| Crystal | Space group | System | Method | Remark | Result |
|---|---|---|---|---|---|
| clean InP(110) | - | band of the antisymmetric Hf-Cl stretch of Cl bonded to Hf and In (one mode per cell) at the reacting site after the step HfCl4 → HfCl3* + Cl*, supercell cross-section 1.5 nm² | rev-vdW-DF2 | the product may have lower forms | harmonic vibrational frequency 351 cm^-1 |
| gaseous CBr3 | - | name: tribromomethyl radical | binary-encounter-Bethe (BEB) theory on G0W0 levels//ωB97X-D3(BJ) | not checked against measurements | 10 eV total electron ionisation (EI) cross-section 0.166 Å²; 12 eV total electron ionisation (EI) cross-section 0.843 Å²; 15 eV total electron ionisation (EI) cross-section 3.11 Å²; 20 eV total electron ionisation (EI) cross-section 6.78 Å²; 30 eV total electron ionisation (EI) cross-section 11.3 Å²; 50 eV total electron ionisation (EI) cross-section 14.3 Å² |
| the aqueous cleavage of the Ge-Ge bond of Ge(GeH3)(OH)2-GeH3 (a cluster model of germanium) by OH⁻ | - | 6 further explicit waters, etchant at 1 mol/L, associative path | LC-ωPBE-D3(BJ)/SMD//B3LYP-D4 | this method missed its lab check | Gibbs free energy of the product complex relative to the separated reactants at 25 °C -14.0 kJ mol⁻¹ |
| scission of the Si-N bond of SiF₃-N(SiH₃)₂ (a Si3N4 model cluster) by OH⁻ in aqueous solution | - | cluster-continuum, 1 added explicit waters, etchant at 1 M, addition–elimination via an adduct | r²SCAN-D4/SMD//B3LYP-D4 | this method missed its lab check; with so few waters the barrier may be far off; ωB97M-V's Si-N barriers are far below those from measured etch rates | overall free-energy barrier ΔG‡ (25 °C, largest climb from the reactants or any earlier minimum) 80.8 kJ mol⁻¹; common logarithm of the transition-state theory (TST) rate per bond per second in 1 molar etchant at 25 °C -1.4 |
| dissociation of adsorbed H₂O into adsorbed OH and H on Ru(101̄5) with 1.8 preadsorbed ethylbenzene molecules per nm² | - | 1.69 nm² cell, PhEt: ethylbenzene | rev-vdW-DF2 | - | transition-state O–H bond length for the bond being broken 1.38 angstrom; magnitude of the TS imaginary frequency with the slab atoms held fixed 1126 cm^-1; transition-state net Bader charge of the adsorbate -0.37 e; E_ZPE(TS) − E_ZPE(IS) -0.19 eV |
| clean TiN(100) surface | - | F atom (bonded to Ti of the surface; one of 3 alike) of reacted SF4 (split into FS (on Ti) and 3 × F (on Ti)), adsorption density 0.86 nm⁻² | r²SCAN ΔSCF on r²SCAN+rVV10 geometries | not checked against measurements; other products may be lower | ΔE_B(F 1s) + Φ(adsorbate-free surface), relative to the average over 4 F bonded to S in gaseous SF₄ -7.35 eV; initial-state part of the F 1s shift (relative to F bonded to S in gaseous SF4, a mean over 4 such atoms, after adding the adsorbate-free surface's work function) -4.07 eV; final-state (screening) part of the F 1s shift (relative to F bonded to S in gaseous SF4, a mean over 4 such atoms, after adding the adsorbate-free surface's work function) -3.28 eV |
| otherwise H-passivated Si(001)-2×1 surface with non-rebonded SB steps | - | reaction AsH2* + H* → AsH* + H2(g) (elimination from an adsorbed fragment; the group's H leaves with the other site's H, and its As atom bonds to that site) at two neighbouring atoms of a step's edge (Si-AsH2 and Si-H), periodic surface cell, 4.73 nm² | RPBE//r²SCAN+rVV10 | not checked against measurements | highest minimum-to-saddle barrier 1.93 eV |
| gaseous Rh(MeCp)2 | - | name: bis(methylcyclopentadienyl)rhodium | G0W0@ωB97X-D3(BJ)//ωB97X-D3(BJ) | not checked against measurements | binding energy of occupied level 1 counted down from the HOMO, degenerate levels counted once 4.8 eV; binding energy of occupied level 2 counted down from the HOMO, degenerate levels counted once 7.8 eV; binding energy of occupied level 3 counted down from the HOMO, degenerate levels counted once 8.0 eV; binding energy of occupied level 4 counted down from the HOMO, degenerate levels counted once 8.1 eV; binding energy of occupied level 5 counted down from the HOMO, degenerate levels counted once 8.2 eV; binding energy of occupied level 6 counted down from the HOMO, degenerate levels counted once 8.4 eV |
| monoclinic Ga₂O₃ | - | Ca_Ga–Vac_Ga complex, Ga sites with 4 O at avg. 1.84 Å and 6 O at avg. 2.00 Å, spin moment 2 μB for charge +2 and 1 μB for charge +1, metastable state at charges +2 and +1 | DD-r²SCAN | one charge is never the lowest (negative U); the same atoms are lower as another defect; may be a broken-symmetry spin state; such values missed their lab check | effective vibrational energy ħΩ of the charge +2 state along the +2/+1 configuration coordinate 35 meV; relaxation energy in charge state +1, from the equilibrium geometry of charge state +2 1.43 eV; Huang–Rhys S of the final charge state +1 after a vertical transition at the geometry of charge state +2 33; effective vibrational energy ħΩ of the charge +1 state along the +2/+1 configuration coordinate 38 meV; FWHM at 0 K of the luminescence from electron capture by a centre of charge +2 0.63 eV |
| amorphous SiO2 with 1.4 free OH per nm² | - | etch step (*O)2Si(OH)2 + H2O(g) → (*O)Si(OH)3 + *OH (H2O breaking the Si-O back bond, with a neighbouring group of the surface as the proton's relay; once the site has reacted with 1 H2O), at the Si that starts bonded to O at 1.61, O at 1.63, O at 1.63 and O at 1.64 Å, whose 1.63 Å bond breaks, 1.45 nm² cell | r²SCAN+rVV10 | one patch of a glass that a learned potential made; one site of one small amorphous model; other bonds change too; the saddle covers only a later part of the step; the surface is metastable, as it has a lower form | barrier ZPE correction (referenced to the adsorbed initial state) 0.01 eV; zero-point energy correction to the TS energy with respect to the isolated reactants 0.12 eV |
| reaction Hdmap* → dmap* + H* on Al-terminated Ni2Al3(10-11) | - | Hdmap: 1-dimethylamino-2-propanol, dmap: 1-dimethylamino-2-propoxide | harmonic transition-state theory on RPBE//rev-vdW-DF2 | - | log10 k_fwd (s⁻¹) at 200 °C 11.6; log10 k_fwd (s⁻¹) at 300 °C 11.8; log10 k_fwd (s⁻¹) at 400 °C 12.0; log10 of the reverse reaction rate per site in s⁻¹ at unit coverages and 300 °C -3.2; log10 of the reactive sticking probability at 300 °C -6.0 |
| reaction Ru(acac)2(CO)2* → Ru(acac)(CO)2* + acac* on Al-terminated RuAl(100) precovered with 14.9 Al per nm² | - | 1.61 nm² cell, acac: acetylacetonate | optB88-vdW//rev-vdW-DF2 | the same calculation in rev-vdW-DF2 missed its lab check on clean surfaces' barriers; the layer is metastable; DFT didn't follow the whole path | E_a,app (from the gas-phase reactant) -1.38 eV |
| the third intermediate in the aqueous cleavage of the Si-O bond of SiF3-OSiH3 (a cluster model of SiO2) by HF | - | 4 further explicit waters, etchant at 1 mol/L, associative path; at this point: adduct | B3LYP-D4/C-PCM | - | Si–O(leaving group) distance 1.893 angstrom |
| Al7BN8 | Cm | K on B's site, an ordered alloy | DD-RSH-CAM | - | nearest-neighbour distance d_NN of K (neighbour: N), charge 0 2.37 angstrom; displacement of K from the lattice site in charge state 0 0.06 angstrom; nearest-neighbour distance d_NN of K (neighbour: N), charge -1 2.35 angstrom; displacement of K from the lattice site in charge state -1 0.10 angstrom; nearest-neighbour distance d_NN of K (neighbour: N), charge -2 2.44 angstrom; displacement of K from the lattice site in charge state -2 0.12 angstrom |
| reaction AlH3(N(CH3)3)* → AlH3* + N(CH3)3* on Al-terminated Al3Ti(110) precovered with 15.0 F per nm² | - | cell cross-section 1.4 nm^2 | r²SCAN+rVV10//rev-vdW-DF2 | the same calculation in rev-vdW-DF2 missed its lab check on clean surfaces' barriers; the surface itself rearranges; counts from the reactant's rearranged layer; may include a further rebuilding of the surface; it binds differently on the clean surface | coverage-induced shift of the transition-state energy from its clean-surface value, both relative to the gas phase 1.71 eV |
| gas-phase oxidative addition MoCp2 + GeH4 → MoH(GeH3)Cp2 | - | - | PW6B95-D3(BJ)//ωB97X-D3(BJ) | the same calculation in ωB97M-V missed its lab check on activation energies; spin-contaminated | enthalpy of activation at 298 K (singlet pathway, from separated reactants) 21.1 kJ mol⁻¹ |